| formula | space group | system | method | remark | result |
|---|---|---|---|---|---|
| CaHSBr | P63mc, No. 186 | - | r²SCAN | - | V/N 25.5 A^3/atom |
| V4Ru4Ni5 | I4/m, No. 87 | (100) face, 9.2 Å film | r²SCAN | - | mean distance to the closest neighbouring atom 2.367 angstrom; slab thickness d between the centres of the outermost atoms 8.287 angstrom; minimum distance between any two atoms 2.202 angstrom |
| Ge2Bi2Te5 | P1, No. 1 | tellurium-site bromine (BrTe) (site 10 of 10), 1 in 20 | HSE06 | doubtful: it includes the strain energy of another functional's geometry | energy of substitution -0.21 eV |
| AgAlS2O8 | C2/m, No. 12 | - | GGA-PBEsol | - | enthalpy of formation -1.66 eV per atom |
| Zr2TeSe3 | Cm, No. 8 | - | GGA-PBEsol | - | electronic DOS in a window of about ±0.4 eV centered on the Fermi energy 0.339 states/eV per atom; arithmetic mean of the Voigt and Reuss shear moduli 36.42 GPa; VRH-averaged elastic modulus E 95.17 GPa; highest Gamma-point phonon wavenumber of the calculated cell 241.4 cm⁻¹; enthalpy of mixing ΔH_mix from the C2/m end members ZrTe2 and ZrSe2 47.08 meV atom⁻¹; Poisson's ratio (Voigt–Reuss–Hill average) 0.307 |
| Fe2Co3Ni4 | C2/m, No. 12 | - | r²SCAN | - | V/N 10.9 A^3/atom |
| LaAu4Ga3 | P4/mmm | neutral Au interstitial, 32-atom cell, from the pure elements | r²SCAN+SOC | doubtful: it includes the strain energy of another functional's geometry | formation energy E_f 0.14 eV |
| Tl2Hg3Se4 | C2/c, No. 15 | neutral mercury antisite on the thallium site (HgTl), 36-atom cell, from the pure elements | BEEF-vdW | doubtful: it includes the strain energy of another functional's geometry | formation energy E_f 1.37 eV |
| TaNbMo2 | P4/mmm, No. 123 | (110) face, 9.0 Å film | r²SCAN | - | WF 4.56 eV |
| Sc5BiTe4 | C2/m, No. 12 | tellurium-site selenium (SeTe) (site 1 of 2), 1 in 12 | GGA-PBEsol | - | electronic DOS in a window of about ±0.4 eV centered on the Fermi energy 0.633 states/eV per atom |
| CoCu2Al | C2/m, No. 12 | - | GGA-PBEsol | - | Poisson's ratio (Voigt–Reuss–Hill average) 0.372; longitudinal wave velocity of the polycrystalline aggregate 5.447 km s⁻¹; polycrystalline shear wave velocity 2.461 km s⁻¹; Debye temperature from elastic wave velocities 365.3 K |
| Fe2AlGe | P4/mmm, No. 123 | iron-site zinc (ZnFe), 1 in 16 | GGA-PBEsol | - | electronic DOS in a window of about ±0.4 eV centered on the Fermi energy 0.783 states/eV per atom; maximum spin magnetic moment on a single atom 0.000 μB |
| H6CdI2C2N2O2 | P-1 | P substituting for C, 1 in 4 | LDA | doubtful | calculated widest gap in the density of states around EF 1.054 eV |
| sodium aurate | Cmcm, No. 63 | neutral oxygen interstitial (O_i), 48-atom cell | DSH | - | calculated widest gap in the density of states around EF 4.491 eV; calculated occupied-unoccupied gap 4.491 eV |
| BiPTe3 | C2/m, No. 12 | - | r²SCAN+D3(BJ) | - | enthalpy of formation 0.00 eV per atom |
| LaY3Ni14 | R3m, No. 160 | - | r²SCAN+rVV10 | - | electronic DOS in a window of about ±0.4 eV centered on the Fermi energy 0.836 states/eV per atom; spin polarization around the Fermi energy -35.28 %; maximum spin magnetic moment on a single atom 0.484 μB |
| MgCd4Se5 | I-4, No. 82 | - | HSE06 | - | enthalpy of formation -0.90 eV per atom |
| AgPd5InSb | I4mm, No. 107 | - | GGA-PBEsol | - | enthalpy of formation -0.30 eV per atom |
| In2AlNAs2 | I-4m2, No. 119 | (100) face, 5.9 Å film | GGA-PBEsol | - | conduction band minimum below the vacuum level 4.61 eV |
| CaAuAs | P63mc, No. 186 | (11-20) face, 4.4 Å film | HSE06 | - | conduction band minimum below the vacuum level 3.30 eV |
| Zr2Ni4InGa | P-3m1, No. 164 | - | vdW-DF2 | - | electronic DOS in a window of about ±0.2 eV centered on the Fermi energy 0.687 states/eV per atom |
| CoNi3Cu2 | P-3m1 | (0001) surface, 12.2 Å film | GGA-PBEsol | - | mean distance to the closest neighbouring atom 2.446 angstrom; slab thickness d between the centres of the outermost atoms 10.18 angstrom; minimum distance between any two atoms 2.406 angstrom |
| CrV2WN4 | P-6m2 | S substituting for N (next to 3 V and 3 W), 1 in 16 | rMS-RPBEl | - | electronic DOS in a window of about ±0.4 eV centered on the Fermi energy 0.539 states/eV per atom |
| L12 TaRh3 | Pm-3m, No. 221 | tantalum-site platinum (PtTa), 1 in 8 | r²SCAN | - | energy of substitution 3.17 eV |